Calculated properties

formula; space group; system; theory; a [Å]; length of lattice vector c [Å]; avg. dopant–NN distance (4 neighbors) [Å]; volume change per atom [%]
LiAg3Cl4; I-42m; S substituting for Cl, 12.5% S; DFT-PBEsol; 5.624; 11.52; 2.364; -5.380